compound & case & functional & remark & result \\
\hline
reaction AlH(hfac)* → Al(hfac)* + H* on Ir(111) & hfac: hexafluoroacetylacetonate & harmonic transition-state theory on optB88-vdW//rev-vdW-DF2 & the same calculation in rev-vdW-DF2 missed its lab check on barriers; a bond is so stretched that an adsorbate may be little more than its pieces; no saddle was found on the path & base-10 logarithm of the forward reaction rate constant in s⁻¹ at 200 °C 11.8; base-10 logarithm of the forward reaction rate constant in s⁻¹ at 300 °C 12.1; base-10 logarithm of the forward reaction rate constant in s⁻¹ at 400 °C 12.4 \\
reaction Rh(CH2CHCHCH2)(Cp)* → Rh(CH2CHCHCH)(Cp)* + H* on Rh(111) precovered with 7.6 CO per nm² & cell cross-section 1.57 nm^2 & harmonic transition-state theory on r2SCAN+rVV10//rev-vdW-DF2 & the same calculation in rev-vdW-DF2 missed its lab check on clean surfaces' barriers; an adsorbate's ring lies on the surface, and has nearly left its metal; only an estimate, as no saddle converged; the slab's lower magnetic state isn't used; may be too fast, as any rise to the separated fragments isn't counted & base-10 logarithm of the forward reaction rate constant in s⁻¹ at 200 °C 4.2; base-10 logarithm of the forward reaction rate constant in s⁻¹ at 300 °C 5.8; base-10 logarithm of the forward reaction rate constant in s⁻¹ at 400 °C 7.0 \\
cyclo[CH(SiI$_2$)CHCHCHCH](ads) → C5H5(ads) + SiI$_2$(ads) over Co/Si-terminated CoSi$_2$ (110) & - & harmonic transition-state theory on rev-vdW-DF2 & this method missed its lab check on barriers; further bonds break past the saddle & base-10 logarithm of the forward reaction rate constant in s⁻¹ at 200 °C 5.5; base-10 logarithm of the forward reaction rate constant in s⁻¹ at 300 °C 6.8; base-10 logarithm of the forward reaction rate constant in s⁻¹ at 400 °C 7.8 \\
*WCl$_6$ + *H → *WCl$_5$ + *HCl on W(110) & - & harmonic transition-state theory on rev-vdW-DF2 & this method missed its lab check on barriers; only an estimate, as no saddle converged; further bonds break past the saddle & log10 of the forward rate coefficient in s⁻¹ per surface site at 200 °C, for unit coverages of the reactants 7.3; log10 of the forward rate coefficient in s⁻¹ per surface site at 300 °C, for unit coverages of the reactants 8.2; log10 of the forward rate coefficient in s⁻¹ per surface site at 400 °C, for unit coverages of the reactants 8.9; log10 of the reverse rate constant in s⁻¹ at 300 °C, per site at unit coverages -6.4 \\
CuI* → Cu* + I* on Al-terminated θ-CuAl$_2$(001) with 15.7 Al/nm² preadsorbed & cell cross-section 1.46 nm^2 & harmonic transition-state theory on rev-vdW-DF2 & this method missed its lab check on clean surfaces' barriers; the surface itself rearranges; it may split as it lands & base-10 logarithm of the forward reaction rate constant in s⁻¹ at 200 °C 11.8; base-10 logarithm of the forward reaction rate constant in s⁻¹ at 300 °C 11.8; base-10 logarithm of the forward reaction rate constant in s⁻¹ at 400 °C 11.9 \\
decomposition of Ni(PF$_3$)$_4$* to Ni(PF$_3$)$_3$* + PF$_3$* on H-covered Ni/Si-terminated NiSi(111) at 2.6 H/nm² & cell cross-section 1.54 nm^2 & harmonic transition-state theory on rev-vdW-DF2 & this method missed its lab check on clean surfaces' barriers; may be too fast, as any rise to the separated fragments isn't counted & base-10 logarithm of the forward reaction rate constant in s⁻¹ at 200 °C 1.2; base-10 logarithm of the forward reaction rate constant in s⁻¹ at 300 °C 3.4; base-10 logarithm of the forward reaction rate constant in s⁻¹ at 400 °C 5.0; log10 of the probability of reaction per impinging gas molecule at 300 °C, provided the layer does not block it -9.5 \\
reaction Al(Me-amd)(CH3)2* → Al(Me-amd)(CH3)* + CH3* on Al-terminated NiAl(100) & Me-amd: N,N'-dimethylacetamidinate & harmonic transition-state theory on r2SCAN+rVV10//rev-vdW-DF2 & the same calculation in rev-vdW-DF2 missed its lab check on barriers; close to its periodic image, so may depend on the cell's size & base-10 logarithm of the forward reaction rate constant in s⁻¹ at 200 °C 7.6; base-10 logarithm of the forward reaction rate constant in s⁻¹ at 300 °C 8.6; base-10 logarithm of the forward reaction rate constant in s⁻¹ at 400 °C 9.3; log10 of the reverse rate constant in s⁻¹ at 300 °C, per site at unit coverages 3.3; log10 γ at 300 °C, γ = reaction probability per gas-surface collision 0.0 \\
fragmentation of surface-bound SiH$_3$SiH into SiH$_3$ and SiH adsorbates on ZrSi$_2$(021) (Si as the terminating layer, unit cell edges c < a < b) & - & harmonic transition-state theory on RPBE//rev-vdW-DF2 & a bond is so stretched that an adsorbate may be little more than its pieces; the barrier may be far too high, as the path may not begin at the reactant's lowest pose; the path may not begin at the reactant's pose & base-10 logarithm of the forward reaction rate constant in s⁻¹ at 200 °C 8.4; base-10 logarithm of the forward reaction rate constant in s⁻¹ at 300 °C 9.3; base-10 logarithm of the forward reaction rate constant in s⁻¹ at 400 °C 9.8 \\
dissociation of adsorbed SiFI into adsorbed SiF and I on the Si/Ti-terminated Ti$_5$Si$_3$(0001) surface & - & harmonic transition-state theory on RPBE//rev-vdW-DF2 & the program warned about an electronic state; the barrier may be far too high, as the top wasn't joined to the reactant; no saddle, as the path falls straight to the products & base-10 logarithm of the forward reaction rate constant in s⁻¹ at 200 °C 5.2; base-10 logarithm of the forward reaction rate constant in s⁻¹ at 300 °C 6.5; base-10 logarithm of the forward reaction rate constant in s⁻¹ at 400 °C 7.4; log10 of the reverse rate constant in s⁻¹ at 300 °C, per site at unit coverages -1.3 \\
the reaction AlCl3I* → AlCl2I* + Cl* on Al/Cu-terminated η2-CuAl(001) (axes b < c < a) & - & harmonic transition-state theory on rev-vdW-DF2 & this method missed its lab check on barriers & base-10 logarithm of the forward reaction rate constant in s⁻¹ at 200 °C 12.4; base-10 logarithm of the forward reaction rate constant in s⁻¹ at 300 °C 12.4; base-10 logarithm of the forward reaction rate constant in s⁻¹ at 400 °C 12.4; log10 of the reverse rate constant in s⁻¹ at 300 °C, per site at unit coverages 10.4 \\
reaction MoH2Cp2* + O* → MoH2(Cp)* + cyclo[CH(O)CHCHCHCH]* on Mo(110) precovered with 11.4 O per nm² & cell cross-section 1.75 nm^2 & harmonic transition-state theory on RPBE//rev-vdW-DF2 & an adsorbate's ring lies on the surface, and has nearly left its metal; the layer rearranges into a lower form than its reference; the layer has a lower arrangement that the search missed; the barrier may be far too high, as the path may not begin at the reactant's lowest pose; the barrier may be too low, as DFT didn't follow the whole path; DFT didn't follow the whole path; may be too fast, as any rise to the separated fragments isn't counted & log10 of the forward rate coefficient in s⁻¹ per surface site at 200 °C, for unit coverages of the reactants -6.5; log10 of the forward rate coefficient in s⁻¹ per surface site at 300 °C, for unit coverages of the reactants -3.0; log10 of the forward rate coefficient in s⁻¹ per surface site at 400 °C, for unit coverages of the reactants -0.6 \\
the reaction MoBr2* → MoBr* + Br* on Mo/Si-terminated tetragonal MoSi2(110) & - & harmonic transition-state theory on r2SCAN+rVV10//rev-vdW-DF2 & the same calculation in rev-vdW-DF2 missed its lab check on barriers & base-10 logarithm of the forward reaction rate constant in s⁻¹ at 200 °C 0.8; base-10 logarithm of the forward reaction rate constant in s⁻¹ at 300 °C 3.0; base-10 logarithm of the forward reaction rate constant in s⁻¹ at 400 °C 4.5; log10 of the reverse rate constant in s⁻¹ at 300 °C, per site at unit coverages 8.8 \\